DFT (PBE) run on arsenic tritelluride (As2Te3), S substitutional on As (3-fold site) in a sheet, with 25% sulfur (remark: doubtful) finished: vacuum work function = 4.45 eV
DFT (PBEsol) run on L12 Au3Cu, (111) surface plane, film 9.2 angstroms in thickness finished: vacuum work function = 5.11 eV
r2SCAN meta-GGA run on monoclinic AgCo2Cu4 (C2/m, monoclinic), (100) surface plane, film 15.8 angstroms in thickness finished: vacuum work function = 4.55 eV
DFT (PBE) run on Nb3Mo4 (C2/m), (001) surface, 7.1 Å film finished: vacuum work function = 3.65 eV
r2SCAN+rVV10 run on lacunar spinel GaSe8Ta4, (001) surface plane, film 10.3 angstroms in thickness finished: vacuum work function = 4.58 eV
DFT (PBEsol) run on tetragonal hafnium silicon selenide (HfSiSe) (P4/nmm, tetragonal), (100) surface plane, film 9.0 angstroms in thickness finished: vacuum work function = 4.58 eV
DFT (PBE) run on orthorhombic AuCSr2 (Cmcm, orthorhombic), (001) surface plane, film 5.0 angstroms in thickness finished: vacuum work function = 2.37 eV
r2SCAN+D3(BJ)-ATM run on monoclinic MoReS4 (Pm, monoclinic), free-standing 2D crystal, layer count 4 finished: vacuum work function = 4.55 eV